DFT results

Q: What does r2SCAN on HSE06 geometries give for the point defect Fᵢ in GaN (charge 0, spin 1/2, about Cs symmetry, nucleus: Ga with 1 F at 1.87 Å and 3 N at 1.90 to 1.92 Å, 3.03 Å from the atom with the most spin) (remark: this charge is never the stable one; the isotropic part lacks core polarization; in a test radical the isotropic part was over 25% off the all-electron value)?
A: The A_iso(⁶⁹Ga) is -3.24 MHz and the ⁶⁹Ga anisotropic hyperfine parameter b (A∥ = a + 2b) is 0.13 MHz.